Simulation summary

At the rev-vdW-DF2 level, the band of the Si-O stretch of OH bonded to Hf and Si (one mode per cell) at the reacting site before the step O-HfI3* + H2S → O-HfI2(SH)* + HI (earlier: HfI4 binds at O-H and loses I as HI) on hydroxylated α-cristobalite SiO<sub>2</sub>(101) (single silanols, 4.9 OH/nm²) (1.6 nm² surface cell) (remark: such values missed their lab check in r2SCAN+rVV10; less sure, as it couples to atoms that were held) shows a harmonic wavenumber of 789 cm-1.